First-principles data

When the (111) face of silicon (Si) (12.6 Å film, hydrogen-capped) is calculated with GGA-PBEsol, the centre-to-centre vertical distance between the film's highest and lowest atoms other than hydrogen is 10.15 Å and the closest contact distance among atoms other than hydrogen is 2.347 Å.

When a (10-10)-oriented wurtzite Si0.5Ge0.5 surface (P63mc, No. 186) (13.6 Å film, hydrogen-capped) is calculated with GGA-PBEsol, the centre-to-centre vertical distance between the film's highest and lowest atoms other than hydrogen is 11.21 Å and the closest contact distance among atoms other than hydrogen is 2.390 Å.

We ran GGA-PBE on the (10-11) surface of hexagonal-diamond Ge (P63/mmc) (7.8 Å film, hydrogen-capped) and found that its centre-to-centre vertical distance between the film's highest and lowest atoms other than hydrogen is 7.541 Å and its closest contact distance among atoms other than hydrogen is 2.467 Å.